Simulation summary

1. monoclinic Fe₃Co₂Pt₃Ni₄ (Pm, #6), neutral Co vacancy defect (next to 4 Fe, 2 Ni and 6 Pt), 24-atom supercell, referenced to the pure elements: HSE06 (remark: doubtful: it includes the strain energy of another functional's geometry) E_form 1.64 eV
2. hexagonal W₃MoSe₄Te₄ (P-6m2, #187), neutral Mo-on-W antisite defect (next to 3 Se and 3 Te), 48-atom supercell, referenced to the pure elements: rev-vdW-DF2 (remark: doubtful: it includes the strain energy of another functional's geometry) E_form -0.56 eV
3. tetragonal Pt₉In₂Bi (P4/mmm, #123), neutral Pt-on-In antisite defect, 24-atom supercell, referenced to the pure elements: MACE-MPA-0 (machine-learned potential) E_form 1.68 eV
4. IrCu2Al4 (Cmmm), neutral Ir vacancy, 28-atom cell, from the pure elements: r2SCAN+SOC (remark: doubtful: it includes the strain energy of another functional's geometry) E_form 3.43 eV
5. orthorhombic Al₈P₆AsSb (Amm2, #38), neutral Al vacancy defect (next to 1 As and 3 P), 32-atom supercell, referenced to the pure elements: PBEsol E_form 4.34 eV
6. hexagonal Nb₂BGe (P6₃/mmc, #194), neutral Nb vacancy defect, 32-atom supercell, referenced to the pure elements: rMS-RPBEl (remark: doubtful: it includes the strain energy of another functional's geometry) E_form 4.80 eV
7. chalcopyrite CuGaSe₂ (I-42d, #122), neutral Ga self-interstitial, 32-atom supercell, referenced to the pure elements: LAK (remark: doubtful: it includes the strain energy of another functional's geometry) E_form 4.02 eV
8. orthorhombic CaMg₂Ti₂O₇ (Imm2, #44), neutral Ti vacancy defect, 24-atom supercell, referenced to the pure elements: r²SCAN E_form 15.23 eV